Computed values

NaTlBaCl6 [No. 149] was studied in r2SCAN+rVV10, where its quadrupole coupling size (Cl) equals 26.0 MHz and its highest NQR line (Cl) equals 13.2 MHz.

C7H7CoNO6 [C2/c] was studied in r2SCAN+rVV10, where its quadrupole coupling size (Co) equals 121 MHz and its highest NQR line (Co) equals 25.6 MHz.

Within r2SCAN, Hf3Pd4Bi2Sb2 [I-42m] is found to have a quadrupole coupling size (Sb) of 99.1 MHz and a highest NQR line (Sb) of 29.7 MHz.

CuMgCoF6 [C2/c] was studied in r2SCAN+U, where its quadrupole coupling size (Mg) equals 7.18 MHz, its highest NQR line (Mg) equals 2.09 MHz, its field gradient Vzz (Co) equals 9.58 ×10²¹ V/m², its field gradient's asymmetry (Co) equals 0.33, its quadrupole coupling size (Co) equals 97.3 MHz and its highest NQR line (Co) equals 20.6 MHz.

Within r2SCAN, La2PdPt3Ge4 [No. 115] is found to have a quadrupole coupling size (Pd) of 58.5 MHz and a highest NQR line (Pd) of 17.6 MHz.

Within r2SCAN+rVV10, Cs2Cu2HgCl6 [C2/m] is found to have a quadrupole coupling size (Cu) of 58.2 MHz and a highest NQR line (Cu) of 29.1 MHz.

Within r2SCAN+U+rVV10, RbMgVI6 [No. 5] is found to have a quadrupole coupling size (Mg) of 0.894 MHz, a highest NQR line (Mg) of 0.267 MHz, a field gradient Vzz (V) of -6.40 ×10²¹ V/m², a field gradient's asymmetry (V) of 0.81, a quadrupole coupling size (V) of 8.05 MHz and a highest NQR line (V) of 1.60 MHz.

Within r2SCAN+rVV10, RaPbBr4 [No. 123] is found to have a quadrupole coupling size (Br) of 61.0 MHz and a highest NQR line (Br) of 34.7 MHz.

Within r2SCAN+rVV10, KGdCdTe3 [No. 63] is found to have a quadrupole coupling size (Gd) of 255 MHz, a highest NQR line (Gd) of 128 MHz, a field gradient Vzz (Cd) of -4.72 ×10²¹ V/m² and a field gradient's asymmetry (Cd) of 0.57.

Within r2SCAN+U, Na2NiInO4 [P2/m] is found to have a quadrupole coupling size (In) of 165 MHz and a highest NQR line (In) of 26.8 MHz.

Li2SrSiS4 [I-42m] was studied in r2SCAN, where its quadrupole coupling size (Sr) equals 7.85 MHz, its highest NQR line (Sr) equals 1.31 MHz, its field gradient Vzz (Si) equals 0.27 ×10²¹ V/m², its field gradient's asymmetry (Si) equals 0.00, its field gradient Vzz (S) equals 10.4 ×10²¹ V/m² and its field gradient's asymmetry (S) equals 0.14.

Within r2SCAN, GdBi2O4I [No. 123] is found to have a quadrupole coupling size (Bi) of 197 MHz, a highest NQR line (Bi) of 32.8 MHz, a field gradient Vzz (O) of 6.86 ×10²¹ V/m², a field gradient's asymmetry (O) of 0.81, a quadrupole coupling size (O) of 4.25 MHz and a highest NQR line (O) of 1.16 MHz.

Within r2SCAN, Mg2Ir5InSi2 [No. 127] is found to have a quadrupole coupling size (In) of 44.5 MHz, a highest NQR line (In) of 7.42 MHz, a field gradient Vzz (Si) of -2.63 ×10²¹ V/m² and a field gradient's asymmetry (Si) of 0.64.

KCu2MnCl6 [C2/c] was studied in r2SCAN+U+rVV10, where its quadrupole coupling size (Cu) equals 31.2 MHz, its highest NQR line (Cu) equals 17.0 MHz, its field gradient Vzz (Mn) equals -2.87 ×10²¹ V/m², its field gradient's asymmetry (Mn) equals 0.19, its quadrupole coupling size (Mn) equals 22.9 MHz and its highest NQR line (Mn) equals 6.82 MHz.

Within r2SCAN, La2Cu2O2TeS [No. 99] is found to have a quadrupole coupling size (S) of 6.06 MHz and a highest NQR line (S) of 3.03 MHz.

Within r2SCAN, Ti2NiOsSb2 [No. 122] is found to have a quadrupole coupling size (Ni) of 0.956 MHz, a highest NQR line (Ni) of 0.478 MHz, a field gradient Vzz (Sb) of 2.85 ×10²¹ V/m², a field gradient's asymmetry (Sb) of 0.63, a quadrupole coupling size (Sb) of 37.4 MHz and a highest NQR line (Sb) of 10.5 MHz.